Simulation summary

At the MACE-MPA-0 (machine-learned potential) level, Au at the Zn position (Au(Zn)) (site 2 of 5) in MgTe6Zn5 (P3m1) (on 1 of 15 sublattice sites) shows a substitution energy of 1.20 eV.
According to OFR2, Sb at the P position (Sb(P)) in WZ indium(III) phosphide (on 1 of 18 sublattice sites) (remark: doubtful: it includes the strain energy of another functional's geometry) has a substitution energy of 0.62 eV.
At the r²SCAN level, Bi substituting for Mo in MoAl5 (P6322) (1 in 8) shows a substitution energy of 5.25 eV.
At the HSE06 level, Lu substituting for W (12-fold site) in W (Pm-3n) (1 in 32) (remark: doubtful) shows a substitution energy of 3.21 eV.